formula, case, theory, shortest nonbonded distance from adsorbate Cl to surface H [Å]
"SiMe3Cl adsorbed on diamond(111), with one H on each top C atom", "coverage 1.14 per nm², intact", r²SCAN+rVV10, 2.98